Q: What does HSE06 on r2SCAN geometries give for a Zn atom (bonded to 5 O; 3.88 Å from the defect) at interstitial H (charge -1; as H on metal; nearest metals Ga at 1.6 Å, In at 2.5 Å, In at 2.8 Å, In at 3.1 Å and Ga at 3.2 Å) in a-InGaZnO4 (remark: such values missed their lab check; a learned potential made the glass; usually not the lowest form at this charge)?
A: The ⁶⁷Zn NMR quadrupolar coupling parameter C_Q is 15.7 MHz.